DFT results

InBN2 (P-4m2), Pb substituting for In, 1 in 8 by BLYP -> max. atomic spin moment ms 0.156 μB
FeTa2O6 (P42/mnm) by PBEsol -> max. atomic spin moment ms 3.558 μB [experimental value: ordered moment = 4.08 μB (for Fe)]
CrGaO3 (R3c) by PBEsol -> max. atomic spin moment ms 2.822 μB
MnHgTe2 (R3m), (11-20) surface plane, 9.1 Å film by PBE (remark: not the ground state) -> max. atomic spin moment ms 4.227 μB